Simulation summary

[HSE06 on r2SCAN geometries] amorphous indium-zinc oxide (1:3 In:Zn), In atom (bonded to 6 O; 3.69 Å from the defect) at an O vacancy holding one H (charge +1; as H on metal; the missing O was bonded to 2 In and 2 Zn; nearest metals Zn at 1.8 Å, Zn at 2.3 Å, In at 2.5 Å, In at 2.6 Å and Zn at 2.8 Å) (remark: such values missed their lab check, which had only other elements; a learned potential made the glass): quadrupole coupling C_Q of ¹¹⁵In = -162 MHz
[a mean-field microkinetic model on r2SCAN+rVV10//rev-vdW-DF2 (worse than guessing on published processes)] three-step thermal ALD of CoSi with CoH(PF3)4, SiCl4 and H2 pulses, in that order, on CoSi(100) with mixed Co–Si termination, doses: 10 Pa for 2 s then 100 Pa for 10 s then 100 Pa for 10 s, with 5 s purges (remark: this model missed its lab check; growth from the precursor alone may be false; the slab's lower magnetic state isn't used; no growth of CoSi; that may be false, as this functional puts deposition too far uphill; not yet steady): net Co growth per cycle (200 °C) = 0.00 atoms/nm², net Si growth per cycle (200 °C) = 0.00 atoms/nm²
[r2SCAN on HSE06 geometries] alpha-Al2O3 (R-3c, No. 167), V_Al-C_Al complex, charge +1, spin 3/2, about C1 symmetry, nucleus: O with 4 Al at 1.85 to 2.07 Å, 2.44 Å from the atom with the most spin (remark: a state with opposed spins is lower; the ground state is unsure; in a test radical the isotropic part was over 25% off the all-electron value): isotropic ¹⁷O hyperfine coupling a = -9.22 MHz, axial ¹⁷O hyperfine coupling b (A∥ = a + 2b) = -8.71 MHz
[ωB97M(2)//PBE0-D3(BJ)] the gas-phase reaction GaHF2 → GaHF + F (remark: not checked against measurements): bond dissociation enthalpy at 298 K = 531.5 kJ/mol
[r2SCAN+rVV10 with PBEsol's Born charges and ε∞] Be-alloyed rock-salt MgO containing 4 Be in place of Mg per 16 formula units, one quasi-random cell, (111) film at +1% biaxial strain, space group P1, pseudocubic axes a ≤ b ≤ c, single domain at 0 K and fixed strain (remark: this method missed its lab check; for one orientation of the dopants; r2SCAN+rVV10 misses the rise in permittivity seen in real (Be,Mg)O films): lowest principal static permittivity = 8.95, middle principal static permittivity = 9.41, highest principal static permittivity = 11.1
[transition-state theory on ωB97M-V//r2SCAN+rVV10] a-SiO2 surface terminated by 4.1 Si-CH3 nm⁻², MoOCl4 adsorbed, 1.45 nm² periodic slab, gas held at 10 Pa (remark: not checked against measurements; one patch of a glass that a learned potential made; the slab may have a lower form): log10 of the equilibrium fractional coverage by the intact molecule, ignoring reactions (250 °C) = -7.3
[r2SCAN ΔSCF on r2SCAN+rVV10 geometries] bare monoclinic ZrO2(-111), O atom (in C2H3O2; bonded to C, and to Zr of the surface; one of 2 alike) of reacted acetic acid (split into C2H3O2 (on Zr) and H (on O)), coverage 0.75 per nm² (remark: not checked against measurements; other products may be lower): core-level O 1s binding-energy shift (relative to O bonded to C in gaseous AcOH) = -1.07 eV, initial-state part of the O 1s shift (relative to O bonded to C in gaseous AcOH) = 0.91 eV, final-state (screening) part of the O 1s shift (relative to O bonded to C in gaseous AcOH) = -1.98 eV
[r2SCAN+rVV10] zinc blende GaN with Zn on 25% of the cation sites and Hf on 25% of the cation sites, stress-free, one quasi-random Ga24Zn12Hf12N48 cell (remark: not checked against measurements): lattice constant a = 4.622 Å
[PBEsol ΔSCF on r2SCAN+rVV10 geometries] fluorinated monoclinic HfO2(-111), with 18.3 F per nm², surface F atom (bonded to Hf; 0.5 Å below the adsorbate-free surface's top heavy atom) beside intact adsorbed RuO4, coverage 0.76 per nm² (remark: its lab check passed, but had no case like this; the surface is metastable, as it has a lower form; a bond of the surface opens): core-level F 1s binding energy (from the vacuum level of the adsorbate-free surface, calibrated to one measured line) = 691.06 eV
[LDA on rescaled PBEsol geometries] cubic Ta (Im-3m, No. 229), [1-10]-oriented step edge on the (110) face, obtained from the unreconstructed stepped (7 7 -2) surface with single-layer steps and 11.5 Å terraces (remark: such dipoles came out smaller than the few measured ones): step dipole moment per period (positive if it lowers the work function) = 0.547 D
[B2GP-PLYP-D3(BJ)//ωB97X-D3(BJ)] gas-phase dissociation InMe(acac) → InMe + acac, acac: acetylacetonato (remark: not checked against measurements): bond dissociation energy at 0 K = 2.48 eV
[r2SCAN] a-InGaZnO4 (cooling rate 3 K/ps), O atom (bonded to 1 In, 1 Ga and 1 Zn at 1.83 to 2.02 Å), defect-free quenched configuration #5 (remark: such values missed their lab check; a learned potential made the glass): quadrupole coupling C_Q of ¹⁷O = 5.22 MHz, field-gradient asymmetry η = 0.31
[HSE06-D3//r2SCAN+rVV10] SnCl4 on Si(100)-(2×1) bearing an OH–H pair on every dimer in the same-side (non-alternating) arrangement along the row, undissociated, 0.85 molecules/nm² (remark: not checked against measurements; at best metastable, as a reacted form is lower in r2SCAN+rVV10): adsorption energy (negative if bound) = -0.88 eV
[r2SCAN + spin-orbit coupling] orthorhombic SrPtIn4 (Cmcm, No. 63), relaxed using the r2SCAN functional, a the shortest axis and b the longest: ballistic conductance per area (across the (111) plane) = 0.440 ×10¹⁵ S/m²
[r2SCAN on HSE06 geometries] GaN, Li_Ga, charge -1, spin 1/2, about C3v symmetry, nucleus: N with 4 Ga at 1.95 to 1.96 Å, 2.98 Å from the atom with the most spin, mean of 3 alike (remark: in a test radical the isotropic part was over 25% off the all-electron value): isotropic ¹⁴N hyperfine coupling a = 4.65 MHz, axial ¹⁴N hyperfine coupling b (A∥ = a + 2b) = 2.71 MHz
[RPBE ΔSCF on r2SCAN+rVV10 geometries] clean Ru(0001), surface Ru atom (bonded to 9 Ru, and to N of the adsorbate; level with the adsorbate-free surface's top heavy atom) beside intact adsorbed 1,2,4-triazole, adsorbed at a surface density of 0.99 × 10¹⁴ per cm² (remark: its lab check passed, but had no case like this): core-level Ru 3d5/2 binding energy (from the Fermi level, calibrated to one measured line) = 279.83 eV, core-level Ru 3d5/2 binding-energy shift (relative to the substrate's own line) = -0.17 eV
[transition-state theory on optB88-vdW//r2SCAN+rVV10] clean Cu(111), reaction Hf(OtBu)4 → C16H35HfO4* + H* (by C-H scission; Hf(OtBu)4 = tetrakis(tert-butoxo)hafnium) at a full inhibitor layer of acetic acid (bound by AcOH → C2H3O2* + ½ H2; 6.7 per nm²), less one molecule per cell,, 1.48 nm² periodic slab, gas held at 10 Pa (remark: not checked against measurements; the inhibitors move aside, over an unknown barrier; with estimated vibrations): Arrhenius activation energy of the reaction from the adsorbed state (250 °C) = 1.92 eV, log10 of the rate constant of the reaction from the adsorbed state in s⁻¹ (250 °C) = -6.9, log10 of the reverse rate constant in s⁻¹ (250 °C) = 9.6, log10 of the reaction probability per collision (250 °C) = -18.3
[r2SCAN+rVV10] wurtzite GaN with Mg on 25% of the cation sites and Hf on 25% of the cation sites, stress-free, one quasi-random Ga24Mg12Hf12N48 cell, uniform polarization reversal through the layered hexagonal structure: mean travel of the anions relative to the cations = 1.134 Å, effective charge of an anion over its travel = -3.01 e
[PBEsol] rutile TiO2 with 2 Ti replaced by Y and 1 oxygen vacancy in a supercell of 8 formula units, (101) film with in-plane lattice fixed to MoO2, most favorable arrangement found, P1 symmetry, in the ideal rutile frame, one domain, fixed-cell response at 0 K (remark: the same calculation in r2SCAN+rVV10 missed its lab check; undoped rutile TiO2 comes out much too soft): mean static permittivity = 34.5, static permittivity normal to the film = 41.1, static permittivity along a = 28.9, static permittivity along b = 30.1, static permittivity along c = 44.5
[RPBE on rescaled r2SCAN geometries] Ag (Fm-3m), free-standing 1.74 nm thick (110) film, 12 atomic layers: density of states at the Fermi level = 0.302 states/(eV atom)
[transition-state theory on r2SCAN-D4//PBE0-D3(BJ)] the gas-phase reaction Si(nPr)(OMe)3 + NH3 → Si(NH2)(OMe)3 + C3H8 (remark: not checked against measurements; the barrier from the reactants' complex may be much higher): log10 of the rate per molecule in s⁻¹ under 100 Pa of the co-reactant (200 °C) = -20.4, log10 of the rate per molecule in s⁻¹ under 100 Pa of the co-reactant (300 °C) = -16.6, log10 of the rate per molecule in s⁻¹ under 100 Pa of the co-reactant (400 °C) = -13.8
[HSE06] Cl on O's site in amorphous In-Ga-Zn oxide (In:Ga:Zn = 4:1:1), at an O site originally bonded to Zn at 2.02 Å, In at 2.16 Å, In at 2.16 Å, In at 2.39 Å (remark: a learned potential made the glass; not checked against measurements; one site in one model): transition level below conduction band (+1/-1) = -0.96 eV
[PBE0-D3(BJ)//ωB97X-D3(BJ)] protonolysis reaction IrF6(g) + HCl(g) → IrClF5(g) + HF(g) (remark: the same calculation in ωB97M-V missed its lab check on activation energies; one step's saddle wasn't found in DFT; strong spin-orbit coupling is left out): transition-state enthalpy at 298 K (relative to the separated reactants, quartet path, step 2 of 2) = 129.6 kJ/mol
[PBE0-D3(BJ) on r2SCAN+rVV10 geometries] amorphous hydrogenated silicon carbonitride (a-SiCN:H) containing 39 at.% hydrogen (Si36N22C28H54 model), reaction Si-H + H2 → Si-H + H2 of one molecule with one Si-H bond, for cleavage of one typical Si–H bond of length 1.48 Å, Si center bound to 1 H, 1 N and 2 C, departing H bound to 1 Si (remark: the glass is a bond-switching model): calculated gap of the cell at Γ (before the molecule comes) = 5.46 eV, calculated gap of the cell at Γ (with the molecule beside it, before it reacts) = 5.49 eV, calculated gap of the cell at Γ (at the transition state) = 5.29 eV, calculated gap of the cell at Γ (in the product) = 5.47 eV